DFT results

Calculations on Ba2PtB10 in Pbam (temperature: 300, bands: hse06, doping: 20) with Boltzmann transport in two models of scattering (r2SCAN's bands fitted to HSE06's, with spin-orbit coupling) yield a two-signed Seebeck coefficient at 300 K of 0.0 μV/K.